First-principles data

free-standing (110) slab of monoclinic (P21/c) HfO2 with 8 cation layers, with 1 × (3 O → 2 N) substitution on each surface per 38 Å² cell; r²SCAN+rVV10 (remark: not checked against measurements); effective CN in cation plane 1, numbered from the surface inward and averaged over both faces: 4.9; effective CN in cation plane 2, numbered from the surface inward and averaged over both faces: 6.4; effective CN in cation plane 3, numbered from the surface inward and averaged over both faces: 6.8; effective CN in cation plane 4, numbered from the surface inward and averaged over both faces: 6.6
free-standing (011) slab of polar orthorhombic (Pca21) Hf0.5Zr0.5O2 with 6 cation layers, polar c axis, layer-by-layer Hf/Zr ordering, coverage of 3 H2O on each face with 1 H⁺ relocated from the positive to the negative face, both per 37 Å²; r²SCAN+rVV10 (remark: not checked against measurements); effective co-ordination number of cation layer 1, counting inwards from the face with positive bound polarisation charge: 6.4; effective co-ordination number of cation layer 2, counting inwards from the face with positive bound polarisation charge: 6.9; effective co-ordination number of cation layer 3, counting inwards from the face with positive bound polarisation charge: 6.8; effective co-ordination number of cation layer 4, counting inwards from the face with positive bound polarisation charge: 6.7; effective co-ordination number of cation layer 5, counting inwards from the face with positive bound polarisation charge: 6.7; effective co-ordination number of cation layer 6, counting inwards from the face with positive bound polarisation charge: 6.3